## Sc₄RuCu₂ in R3̄m, 99Ru nuclear gamma resonance (NGR) spectrum
r²SCAN results
isomer shift at Ru nuclei with respect to a metallic Ru absorber: 0.08 mm/s
ruthenium nuclear quadrupole coupling e²Qq: 0.13 mm/s
Vzz(Ru): 1.69 ×10²¹ V/m²
EFG asymmetry parameter η at the Ru site: 0.00

## Mg₄RuIrSn₂ in P6̄m2, 99Ru nuclear gamma resonance (NGR) spectrum
r²SCAN results
isomer shift at Ru nuclei with respect to a metallic Ru absorber: -0.40 mm/s
ruthenium nuclear quadrupole coupling e²Qq: -0.25 mm/s
Vzz(Ru): -3.20 ×10²¹ V/m²
EFG asymmetry parameter η at the Ru site: 0.00

## Sc₄Ru₂PdGa in R3̄m, 99Ru nuclear gamma resonance (NGR) spectrum
r²SCAN results
isomer shift at Ru nuclei with respect to a metallic Ru absorber: 0.01 mm/s
ruthenium nuclear quadrupole coupling e²Qq: -0.11 mm/s
Vzz(Ru): -1.37 ×10²¹ V/m²
EFG asymmetry parameter η at the Ru site: 0.00

## La₂RuAg in Amm2, 99Ru nuclear gamma resonance (NGR) spectrum
r²SCAN results
isomer shift at Ru nuclei with respect to a metallic Ru absorber: -0.33 mm/s
ruthenium nuclear quadrupole coupling e²Qq: 0.37 mm/s
Vzz(Ru): 4.78 ×10²¹ V/m²
EFG asymmetry parameter η at the Ru site: 0.97

## RuRh₅ in Cmmm, 99Ru nuclear gamma resonance (NGR) spectrum
r²SCAN results
isomer shift at Ru nuclei with respect to a metallic Ru absorber: -0.07 mm/s
ruthenium nuclear quadrupole coupling e²Qq: 0.03 mm/s
Vzz(Ru): 0.41 ×10²¹ V/m²
EFG asymmetry parameter η at the Ru site: 0.80

## Sr2RuH6 in Fm-3m, 99Ru Mössbauer spectrum
r²SCAN results
isomer shift at Ru nuclei with respect to a metallic Ru absorber: -0.20 mm/s
ruthenium nuclear quadrupole coupling e²Qq: 0.00 mm/s

## WNi₂Ru in P4/mmm, 99Ru nuclear gamma resonance (NGR) spectrum
r²SCAN results
isomer shift at Ru nuclei with respect to a metallic Ru absorber: 0.04 mm/s
ruthenium nuclear quadrupole coupling e²Qq: -0.29 mm/s
Vzz(Ru): -3.78 ×10²¹ V/m²
EFG asymmetry parameter η at the Ru site: 0.00

## LaRuIr₂Ga₄ in R3̄m, 99Ru nuclear gamma resonance (NGR) spectrum
r²SCAN results
isomer shift at Ru nuclei with respect to a metallic Ru absorber: -0.70 mm/s
ruthenium nuclear quadrupole coupling e²Qq: -0.25 mm/s
Vzz(Ru): -3.25 ×10²¹ V/m²
EFG asymmetry parameter η at the Ru site: 0.00